{"formula": "La₂Ni₅Al₅", "sg": "No. 6", "xc": "r2SCAN meta-GGA", "formation enthalpy [eV per atom]": -0.56}
{"formula": "Ac2CoMnO6", "sg": "Fm-3m", "xc": "r²SCAN+U shifted to the HSE06 gap", "optical absorption coefficient for vertical transitions at a wavelength of 589 nm [per μm]": 0.00, "limiting efficiency of a 0.5-micrometre-thick solar cell based on the direct absorption spectrum [%]": 3.1}
{"formula": "C6H16Cl2CuN8O2S2", "sg": "P21/c", "xc": "r²SCAN+rVV10", "⟨q_Bader⟩(Cu) [e]": 0.94, "⟨q_Bader⟩(C) [e]": 0.61, "⟨q_Bader⟩(O) [e]": -1.26, "⟨q_Bader⟩(N) [e]": -0.84, "⟨q_Bader⟩(H) [e]": 0.38, "⟨q_Bader⟩(S) [e]": 0.07}
{"formula": "Zr₄SnC₂P", "sg": "No. 187", "xc": "r2SCAN meta-GGA", "ρλ along the worst axis [×10⁻¹⁶ Ω m²]": 72.7}
{"formula": "Ti₂MnCo", "sg": "No. 225", "xc": "r2SCAN meta-GGA", "largest magnetic moment from the spin density integrated over an atomic sphere [μB]": 0.81}
{"formula": "NaCuRhCl₆", "sg": "No. 15", "xc": "r²SCAN+U", "average Bader volume of Na [Å³]": 9.6, "average Bader volume of Cu [Å³]": 10.5, "average Bader volume of Rh [Å³]": 13.2, "average Bader volume of Cl [Å³]": 28.0}
{"formula": "Fe₂NiPd", "sg": "No. 123", "xc": "r2SCAN meta-GGA", "remark": "metallic, and in good metals electrons carry most of the heat", "K/μ": 2.44, "longitudinal wave speed c_L [km s⁻¹]": 5.55, "transverse sound velocity [km s⁻¹]": 2.86, "mean sound velocity v_m [km s⁻¹]": 3.20, "Debye temperature θ_D [K]": 411, "minimal lattice thermal conductivity (k_min) [W/m-K]": 1.2}
{"formula": "C₁₃H₁₂Br₂N₄OPb", "sg": "No. 2", "xc": "r²SCAN+rVV10", "Pb 6s electron count per atom (filled states)": 2.0, "lead 6s band centre (filled states only, valence band top at zero) [eV]": -5.83, "Pb 6p electron count per atom (filled states)": 1.1, "lead 6p band centre (filled states only, valence band top at zero) [eV]": -2.43, "C 2p electron count per atom (filled states)": 2.7, "carbon 2p band centre (filled states only, valence band top at zero) [eV]": -5.44}
{"formula": "Rb₂LiGa₃F₁₂", "sg": "No. 166", "xc": "r2SCAN meta-GGA", "average Bader volume of Rb [Å³]": 29.5, "average Bader volume of Li [Å³]": 2.9, "average Bader volume of Ga [Å³]": 6.4, "average Bader volume of F [Å³]": 14.7}
{"formula": "PdAu₅In₂", "sg": "No. 55", "xc": "r2SCAN meta-GGA", "remark": "metallic, and in good metals electrons carry most of the heat", "K/μ": 7.67, "longitudinal wave speed c_L [km s⁻¹]": 3.22, "transverse sound velocity [km s⁻¹]": 1.07, "mean sound velocity v_m [km s⁻¹]": 1.22, "Debye temperature θ_D [K]": 139, "minimal lattice thermal conductivity (k_min) [W/m-K]": 0.44}
{"formula": "HgAu₂O₄", "sg": "No. 88", "xc": "r2SCAN meta-GGA", "calculated energy gap [eV]": 1.05}
{"formula": "Au₆Zn₁₂Sn", "sg": "No. 166", "case": "119Sn Mössbauer effect", "xc": "r2SCAN meta-GGA", "Sn IS vs. CaSnO₃ or SnO₂ [mm/s]": 2.91, "quadrupole splitting (QS) at the Sn site [mm/s]": 1.85, "V_zz at the Sn nucleus [×10²¹ V/m²]": -22.3, "(V_xx − V_yy)/V_zz at the Sn site": 0.00}
{"formula": "TlCuHfSe₃", "sg": "No. 63", "xc": "r2SCAN meta-GGA", "effective electron mass in the a direction [mₑ]": 0.24, "effective mass of electrons along the crystallographic c axis [mₑ]": 2.7, "conduction-band effective mass along b [mₑ]": 4.3}
{"formula": "NdScSi", "sg": "No. 139", "xc": "r2SCAN meta-GGA", "remark": "metallic, and in good metals electrons carry most of the heat", "K/μ": 1.47, "longitudinal wave speed c_L [km s⁻¹]": 5.28, "transverse sound velocity [km s⁻¹]": 3.15, "mean sound velocity v_m [km s⁻¹]": 3.49, "Debye temperature θ_D [K]": 357, "minimal lattice thermal conductivity (k_min) [W/m-K]": 0.76}
{"formula": "Au₈InGe₂", "sg": "No. 12", "xc": "r2SCAN meta-GGA", "real part of the relative permittivity at 633 nm": -17, "imaginary relative permittivity (2nk) at 633 nm": 22}
{"formula": "Ba₂ZnSe₃", "sg": "No. 62", "xc": "r²SCAN+rVV10 shifted to the HSE06 gap", "n (E ∥ a, λ = 589 nm)": 2.50, "refractive index for 589 nm light polarised parallel to the b-axis": 2.55, "n_c(589 nm)": 2.51}
{"formula": "HgIBr3", "sg": "C2/m", "xc": "r²SCAN+rVV10", "unscreened Drude ħω_p [eV]": 1.54, "lowest unscreened intraband plasma energy over electric-field directions [eV]": 0.03, "energy of the lowest plasmon mode [eV]": 1.80, "transparency bandwidth above the plasmon resonance [eV]": 0.01, "percentage of solar radiation absorbed by an opaque slab [%]": 73, "light transmittance τ_v of a 10 nm layer [%]": 88}
{"formula": "SrCa₃IrO₆", "sg": "No. 5", "xc": "HSE06 hybrid DFT", "calculated energy gap [eV]": 1.57}
{"formula": "TaSe₂", "sg": "No. 186", "xc": "r²SCAN+rVV10", "formation enthalpy [eV per atom]": -0.91}
{"formula": "LaBi₅O₉", "sg": "No. 8", "xc": "r²SCAN+rVV10", "intralayer electron effective mass [mₑ]": 0.82, "electron density-of-states effective mass [mₑ]": 2.4, "effective density of states for electrons at T = 300 K [cm⁻³]": 9.1e+19, "CB1–CB2 separation [eV]": 1.24, "hole effective mass [mₑ]": 3.8, "intralayer hole effective mass [mₑ]": 2.6}
{"formula": "MgZnHfO4", "sg": "Imma", "xc": "r2SCAN meta-GGA", "electron density-of-states effective mass [mₑ]": 0.40, "effective density of states for electrons at T = 300 K [cm⁻³]": 6.4e+18, "CB1–CB2 separation [eV]": 0.79, "hole effective mass [mₑ]": 2.2, "m_h* (DOS) [mₑ]": 6.0, "N_V (300 K) [cm⁻³]": 3.7e+20}
{"formula": "Ni₂FeS₄", "sg": "No. 227", "xc": "r2SCAN meta-GGA", "reflectance at 450 nm [%]": 46, "reflectance at 550 nm [%]": 52, "reflectance at 633 nm [%]": 47, "reflectance at 650 nm [%]": 47}
{"formula": "MoO₂Cl₂", "sg": "No. 25", "xc": "HSE06 hybrid DFT", "calculated energy gap [eV]": 2.34}
{"formula": "Sr₂GaSbSe₅", "sg": "No. 36", "xc": "r²SCAN+rVV10 shifted to the HSE06 gap", "long-wavelength refractive index": 2.85, "ε_∞": 8.14, "index of refraction at 589 nm": 3.34, "Δn (long-wavelength limit)": 0.162, "Δn(589 nm)": 0.320, "optical absorption edge at 1 μm⁻¹ (direct transitions only) [eV]": 1.99}
{"formula": "Cu₂NiGeO₄", "sg": "No. 10", "xc": "r²SCAN+U", "modulus of the germanium nuclear quadrupole coupling e²Qq/h [MHz]": 40.8, "maximum germanium nuclear quadrupole resonance (NQR) frequency [MHz]": 6.64}
{"formula": "Ba₃CrS₅", "sg": "No. 193", "xc": "r2SCAN meta-GGA", "Ba 5p electron count per atom (filled states)": 6.0, "band center ε_5p − E_F of occupied Ba states [eV]": -13.11, "Cr 3d electron count per atom (filled states)": 4.7, "band center ε_3d − E_F of occupied Cr states [eV]": -2.87, "S 3p electron count per atom (filled states)": 5.1, "band center ε_3p − E_F of occupied S states [eV]": -2.73}
{"formula": "C₂₄H₃₄N₂O₂Si₂", "sg": "No. 2", "xc": "r²SCAN+rVV10", "electron band mass [mₑ]": 4.60}
{"formula": "Mg₂Au₈Al", "sg": "No. 71", "xc": "r2SCAN meta-GGA", "V_zz at the Mg nucleus [×10²¹ V/m²]": -1.34, "(V_xx − V_yy)/V_zz at the Mg site": 0.13, "modulus of the magnesium nuclear quadrupole coupling e²Qq/h [MHz]": 6.45, "maximum magnesium nuclear quadrupole resonance (NQR) frequency [MHz]": 1.93, "V_zz at the Al nucleus [×10²¹ V/m²]": 3.01, "(V_xx − V_yy)/V_zz at the Al site": 0.22}
{"formula": "C₁₆H₁₄N₂O₂", "sg": "No. 2", "xc": "r²SCAN+rVV10", "C 2p electron count per atom (filled states)": 2.8, "carbon 2p band centre (filled states only, valence band top at zero) [eV]": -5.04, "H 1s electron count per atom (filled states)": 0.6, "hydrogen 1s band centre (filled states only, valence band top at zero) [eV]": -5.81, "O 2p electron count per atom (filled states)": 4.6, "oxygen 2p band centre (filled states only, valence band top at zero) [eV]": -4.71}
{"formula": "Hg₃TeSe₂", "sg": "No. 9", "xc": "r²SCAN+rVV10", "V_zz at the Te nucleus [×10²¹ V/m²]": -3.41, "(V_xx − V_yy)/V_zz at the Te site": 0.31}
{"formula": "CaY₅In₆", "sg": "No. 71", "xc": "r2SCAN meta-GGA", "shear modulus G [GPa]": 24.9, "Young's modulus E [GPa]": 65.4, "lateral contraction ratio ν": 0.31, "density [g cm⁻³]": 6.09, "bulk modulus [GPa]": 57.9, "universal anisotropy factor A_U": 4.9}
{"formula": "Ca₄PdAu", "sg": "No. 123", "xc": "r2SCAN meta-GGA", "D(E_F) with spin-orbit interaction [per eV per atom]": 0.43}